Simulation summary

1. clean Cu(111) surface, surface Cu atom (bonded to 9 Cu, and to C of the adsorbate; 0.1 Å above the adsorbate-free surface's top heavy atom; one of 6 alike) beside the adsorbed product of the step Co(C5H5)(CO)* → Co(C5H5)* + CO* (earlier: CoCp(CO)2 dissociates at its bond to CO), surface concentration Γ = 1.14 nm⁻²: r²SCAN+rVV10 (remark: may be in another magnetic state; the product may have lower forms) shortest Cu–Cu bond 2.48 Å, max. Cu-Cu bond distance 2.56 Å, r(Cu_surf–C_ads) 2.01 Å